Computed values

(001) silicon with HfO₂ over an interlayer of SiO₂, Si atom (bonded to 1 B at 2.05 Å and 3 Si at 2.38 to 2.39 Å; bonded to the added B; 1.7 Å into the Si from the Si/SiO2 interface at the channel's upper face) at a Si dangling bond (backed by two Si and one O) with B in place of the Si (charge 0; 1.0 Å into the Si from the Si/SiO2 interface at the channel's upper face) in a stack
functional: HSE06 ΔSCF
remark: atoms' shifts narrowly missed their lab check; one small model of the interface; the frozen core made Si's shifts 12% too large in test molecules
core-level Si 2p binding-energy shift (relative to the same atom without the defect): 0.00 eV

bilayer of a-HfO₂ on top of a-SiO₂, Si atom (bonded to 1 H at 1.49 Å and 3 O at 1.60 to 1.63 Å; bonded to the added H; 1.3 Å into the amorphous SiO2 from the interface) at an O vacancy with added H (charge +1; at the interface) in a stack
functional: HSE06 ΔSCF
remark: atoms' shifts narrowly missed their lab check; one small model of the interface; the frozen core made Si's shifts 12% too large in test molecules
core-level Si 2p binding-energy shift (relative to the same atom without the defect): 0.68 eV

Si₃N₄ on the polar planes of Al₀.₂₅Ga₀.₇₅N, Si atom (bonded to 3 N at 1.72 to 1.82 Å; 1.7 Å from the defect's centre; 0.8 Å into the amorphous Si3N4 from the interface at the N face (000-1) of Al0.25Ga0.75N) at an N vacancy (charge +1; 0.8 Å into the Al0.25Ga0.75N from the interface at the N face (000-1) of Al0.25Ga0.75N) in a stack
functional: HSE06 ΔSCF
remark: atoms' shifts narrowly missed their lab check; one small model of the interface; the frozen core made Si's shifts 12% too large in test molecules
core-level Si 2p binding-energy shift (relative to the mean line inside the amorphous Si3N4 without the defect): 0.21 eV

sinoite (disilicon dinitride oxide), defect pair of a missing O atom and the H interstitial (v_O–Hᵢ), charge +1, atom: Si with 3 N at 1.69 Å and 1 H at 1.70 Å, 1.7 Å from the defect
functional: r2SCAN ΔSCF
remark: such values missed their lab check; the H fills the vacancy; the frozen core may make Si's shifts 10 to 20% too large
core-level Si 2p binding-energy shift (relative to the perfect crystal): 0.81 eV
initial-state part of the Si 2p shift (relative to the perfect crystal): 1.18 eV
final-state (screening) part of the Si 2p shift (relative to the perfect crystal): -0.37 eV

amorphous SiO2 on β-Ga2O3(-201), Si atom (bonded to 3 O at 1.60 to 1.64 Å and 1 Si at 2.28 Å; 2.6 Å from the defect's centre; 2.5 Å into the amorphous SiO2 from the interface) at an O vacancy (charge 0; 1.3 Å into the amorphous SiO2 from the interface) in a stack
functional: PBEsol ΔSCF on HSE06 geometries
remark: atoms' shifts narrowly missed their lab check; one small model of the interface; the frozen core made Si's shifts 12% too large in test molecules
core-level Si 2p binding-energy shift (relative to the mean line inside the amorphous SiO2 without the defect): -1.86 eV
initial-state part of the Si 2p shift (relative to the mean line inside the amorphous SiO2 without the defect): -1.31 eV
final-state (screening) part of the Si 2p shift (relative to the mean line inside the amorphous SiO2 without the defect): -0.55 eV

quartz-type germanium dioxide, defect pair of O-site F and Ge-site Si (F_O–Si_Ge), charge +1, atom: Si with 1 F at 1.59 Å and 3 O at 1.62 Å, part of the defect
functional: r2SCAN ΔSCF
remark: such values missed their lab check; the frozen core may make Si's shifts 10 to 20% too large
core-level Si 2p binding-energy shift (relative to Si on Ge's site at charge 0): 0.78 eV
initial-state part of the Si 2p shift (relative to Si on Ge's site at charge 0): 0.59 eV
final-state (screening) part of the Si 2p shift (relative to Si on Ge's site at charge 0): 0.19 eV

SiO2 on 4H-SiC(11-20), added Si atom (bonded to 4 Si at 2.15 to 2.16 Å; 6.8 Å into the 4H-SiC from the interface) at Si on C's site (charge 0; 6.8 Å into the 4H-SiC from the interface) in a stack
functional: HSE06 ΔSCF
remark: atoms' shifts narrowly missed their lab check; one small model of the interface; the frozen core made Si's shifts 12% too large in test molecules
core-level Si 2p binding-energy shift (relative to the mean line inside the 4H-SiC without the defect): -3.09 eV

alpha-alumina [R3̄c, no. 167], defect pair of Al-site Si and Al-site Y (Si_Al–Y_Al), charge +1, atom: Si with 6 O at 1.79 to 1.86 Å, part of the defect
functional: HSE06 ΔSCF on r2SCAN geometries
remark: such values missed their lab check; the frozen core may make Si's shifts 10 to 20% too large
core-level Si 2p binding-energy shift (relative to Si on Al's site at charge +1): -0.15 eV

SiO₂ on Si₀.₇₅Ge₀.₂₅(001) pseudomorphic to Si, Si atom (bonded to 3 Si at 2.33 to 2.34 Å and 1 Ge at 2.37 Å; 2.6 Å from the defect's centre; 8.9 Å into the Si0.75Ge0.25 from the interface) at interstitial H (charge -1; 8.9 Å into the Si0.75Ge0.25 from the interface) in a stack
functional: r2SCAN ΔSCF on HSE06 geometries
remark: atoms' shifts narrowly missed their lab check; one small model of the interface; the alloy is an ordered stand-in; the frozen core made Si's shifts 12% too large in test molecules
core-level Si 2p binding-energy shift (relative to the same atom without the defect): -0.53 eV

nitrided SiO2 on Si(001), Si atom (bonded to 1 F at 1.61 Å and 3 Si at 2.33 to 2.37 Å; bonded to the added F; 0.6 Å into the Si from the interface) at a Si dangling bond (backed by three Si, a model of the Pb1 centre) with added F (charge 0; at the interface) in a stack
functional: PBEsol ΔSCF on HSE06 geometries
remark: atoms' shifts narrowly missed their lab check; one small model of the interface; the frozen core made Si's shifts 12% too large in test molecules
core-level Si 2p binding-energy shift (relative to the same atom without the defect): 0.92 eV
initial-state part of the Si 2p shift (relative to the same atom without the defect): 0.82 eV
final-state (screening) part of the Si 2p shift (relative to the same atom without the defect): 0.10 eV

(001) silicon with ZrO₂ over an interlayer of SiO₂, Si atom (bonded to 4 Si at 2.37 to 2.40 Å; 6.7 Å from the defect's centre; 1.6 Å into the Si from the Si/SiO2 interface at the channel's upper face) at interstitial H (charge -1; 2.7 Å into the amorphous SiO2 from the SiO2/ZrO2 interface nearest the channel's upper face) in a stack
functional: r2SCAN ΔSCF on HSE06 geometries
remark: atoms' shifts narrowly missed their lab check; one small model of the interface; the frozen core made Si's shifts 12% too large in test molecules
core-level Si 2p binding-energy shift (relative to the mean line inside the Si without the defect): -0.10 eV

Si₄O₅N₂ on (001)-oriented Si, Si atom (bonded to 1 N at 1.80 Å and 3 Si at 2.29 to 2.45 Å; 1.0 Å from the defect's centre; 1.3 Å into the amorphous Si4O5N2 from the interface) at an N vacancy (charge -1; 1.6 Å into the amorphous Si4O5N2 from the interface) in a stack
functional: HSE06 ΔSCF
remark: atoms' shifts narrowly missed their lab check; one small model of the interface; the frozen core made Si's shifts 12% too large in test molecules; includes this model's interface dipole; not converged with the cell's size
core-level Si 2p binding-energy shift (relative to the mean line inside the Si without the defect): 0.42 eV

4H-silicon carbide [P6₃mc, no. 186], defect pair of C-site S and the N interstitial (S_C–Nᵢ), 4H polytype, charge +1, on the C site with 4 Si at 1.88 to 1.90 Å, atom: Si with 3 C at 1.87 to 2.10 Å, 1 N at 1.90 Å and 1 S at 2.19 Å, 1.9 Å from the defect
functional: PBEsol ΔSCF on r2SCAN geometries
remark: such values missed their lab check; the frozen core may make Si's shifts 10 to 20% too large
core-level Si 2p binding-energy shift (relative to the same site in the perfect crystal): 0.79 eV
core-level Si 2p binding-energy shift (relative to the mean over Si's sites in the perfect crystal): 0.77 eV

TaN(001)/a-SiO₂/TaN(001) MIM structure with 4.0 added oxygen atoms per nm², Si atom (bonded to 3 O at 1.63 to 1.65 Å and 1 N at 1.69 Å; bonded to the added N; 2.9 Å into the amorphous SiO2 from the electrode's outer plane) at interstitial N (2.0 Å into the amorphous SiO2 from the electrode's outer plane) in a stack
functional: LAK ΔSCF on r2SCAN geometries
remark: atoms' shifts narrowly missed their lab check; one small model of the interface; atoms move off their sites; the frozen core made Si's shifts 12% too large in test molecules
core-level Si 2p binding-energy shift (relative to the same atom without the defect): -1.01 eV

ordered Hf₀.₅Zr₀.₅O₂ [Pc, no. 7], defect pair of Hf-site Mg and Hf-site Si (Mg_Hf–Si_Hf), polar orthorhombic phase, Hf and Zr in alternate (001) planes, charge -2, atom: Si with 4 O at 1.60 to 1.69 Å and 1 Zr at 2.92 Å, part of the defect
functional: r2SCAN ΔSCF
remark: such values missed their lab check; the frozen core may make Si's shifts 10 to 20% too large
core-level Si 2p binding-energy shift (relative to Si on Hf's site at charge 0): -0.55 eV
initial-state part of the Si 2p shift (relative to Si on Hf's site at charge 0): -0.56 eV
final-state (screening) part of the Si 2p shift (relative to Si on Hf's site at charge 0): 0.01 eV

HfO2/SiO2 on Si0.5Ge0.5(001) strained to Si, Si atom (bonded to 3 O at 1.62 to 1.67 Å and 1 Si at 2.50 Å; 1.4 Å from the defect's centre; 2.4 Å into the amorphous SiO2 from the Si0.5Ge0.5/SiO2 interface at the channel's upper face) at an O vacancy (charge 0; 2.3 Å into the amorphous SiO2 from the Si0.5Ge0.5/SiO2 interface at the channel's upper face) in a stack
functional: HSE06 ΔSCF
remark: atoms' shifts narrowly missed their lab check; one small model of the interface; the alloy is an ordered stand-in; the frozen core made Si's shifts 12% too large in test molecules
core-level Si 2p binding-energy shift (relative to the same atom without the defect): -0.68 eV

Si3N4 on Si(001), Si atom (bonded to 1 F at 1.65 Å, 1 N at 1.76 Å and 2 Si at 2.35 to 2.42 Å; bonded to the added F; 1.1 Å into the Si from the interface) at an N vacancy with added 2 F (charge +1; 0.2 Å into the Si from the interface) in a stack
functional: PBEsol ΔSCF on HSE06 geometries
remark: atoms' shifts narrowly missed their lab check; one small model of the interface; the frozen core made Si's shifts 12% too large in test molecules
core-level Si 2p binding-energy shift (relative to the same atom without the defect): 0.55 eV
initial-state part of the Si 2p shift (relative to the same atom without the defect): 0.43 eV
final-state (screening) part of the Si 2p shift (relative to the same atom without the defect): 0.12 eV

(001) silicon with Hf₀.₅Zr₀.₅O₂ over an interlayer of SiO₂, Si atom (bonded to 3 O at 1.65 to 1.66 Å and 1 Si at 2.49 Å; 1.4 Å from the defect's centre; 2.8 Å into the amorphous SiO2 from the Si/SiO2 interface at the channel's lower face) at an O vacancy (charge 0; 1.7 Å into the amorphous SiO2 from the SiO2/Hf0.5Zr0.5O2 interface nearest the channel's lower face) in a stack
functional: HSE06 ΔSCF
remark: atoms' shifts narrowly missed their lab check; one small model of the interface; the frozen core made Si's shifts 12% too large in test molecules; includes this model's interface dipole
core-level Si 2p binding-energy shift (relative to the mean line inside the Si without the defect): 3.67 eV

monoclinic ZrO2 [P21/c], Cl on O's site next to Si on Zr's site, charge -1, on the O site with 3 Zr at 2.05 to 2.16 Å, atom: Si with 3 O at 1.68 to 1.78 Å, part of the defect
functional: HSE06 ΔSCF on r2SCAN geometries
remark: such values missed their lab check; the frozen core may make Si's shifts 10 to 20% too large
core-level Si 2p binding-energy shift (relative to Si on Zr's site at charge 0): -1.93 eV

Al₂O₃ on (001)-oriented Si, Si atom (bonded to 1 F at 1.60 Å, 1 O at 1.65 Å and 2 Si at 2.31 to 2.33 Å; bonded to the added F; 0.8 Å into the Si from the interface) at a Si dangling bond (backed by two Si and one O) with added F (charge 0; 0.2 Å into the Si from the interface) in a stack
functional: r2SCAN ΔSCF on HSE06 geometries
remark: atoms' shifts narrowly missed their lab check; one small model of the interface; the frozen core made Si's shifts 12% too large in test molecules
core-level Si 2p binding-energy shift (relative to the mean line inside the Si without the defect): 1.88 eV

Si₂N₂O on (001)-oriented Si, Si atom (bonded to 1 O at 1.60 Å, 2 N at 1.72 to 1.76 Å and 1 Si at 2.59 Å; 1.4 Å from the defect's centre; 1.6 Å into the amorphous Si2N2O from the interface) at an O vacancy (charge 0; 2.8 Å into the amorphous Si2N2O from the interface) in a stack
functional: HSE06 ΔSCF
remark: atoms' shifts narrowly missed their lab check; one small model of the interface; the frozen core made Si's shifts 12% too large in test molecules
core-level Si 2p binding-energy shift (relative to the same atom without the defect): -0.45 eV

beta-gallium oxide, defect pair of Ga-site In and Ga-site Si (In_Ga–Si_Ga), charge +1, on the Ga site with 6 O at 1.94 to 2.07 Å and the Ga site with 4 O at 1.84 to 1.87 Å, atom: Si with 4 O at 1.64 to 1.66 Å, part of the defect
functional: r2SCAN ΔSCF
remark: such values missed their lab check; the frozen core may make Si's shifts 10 to 20% too large
core-level Si 2p binding-energy shift (relative to Si on Ga's site at charge +1): 0.00 eV
initial-state part of the Si 2p shift (relative to Si on Ga's site at charge +1): -0.01 eV
final-state (screening) part of the Si 2p shift (relative to Si on Ga's site at charge +1): 0.01 eV

pseudomorphic Si₀.₅Ge₀.₅/Si(001), Si atom (bonded to 3 Si at 2.36 to 2.60 Å and 1 Ge at 2.41 Å; 2.1 Å from the defect's centre; 0.5 Å into the Si from the interface) at a Ge vacancy (charge -2; 0.7 Å into the Si0.5Ge0.5 from the interface) in a stack
functional: r2SCAN ΔSCF on HSE06 geometries
remark: atoms' shifts narrowly missed their lab check; one small model of the interface; the frozen core made Si's shifts 12% too large in test molecules; includes this model's interface dipole
core-level Si 2p binding-energy shift (relative to the mean line inside the Si0.5Ge0.5 without the defect): -0.71 eV

SiO2 on the polar faces of GaN, added Si atom (bonded to 3 N at 1.88 to 1.93 Å; 0.6 Å into the GaN from the interface at the Ga face (0001) of GaN) at a Ga dangling bond (backed by three N) with Si in place of the Ga (charge 0; 0.6 Å into the GaN from the interface at the Ga face (0001) of GaN) in a stack
functional: PBEsol ΔSCF on HSE06 geometries
remark: atoms' shifts narrowly missed their lab check; one small model of the interface; the frozen core made Si's shifts 12% too large in test molecules; includes this model's interface dipole
core-level Si 2p binding-energy shift (relative to the mean line inside the amorphous SiO2 without the defect): -2.25 eV
initial-state part of the Si 2p shift (relative to the mean line inside the amorphous SiO2 without the defect): -0.61 eV
final-state (screening) part of the Si 2p shift (relative to the mean line inside the amorphous SiO2 without the defect): -1.64 eV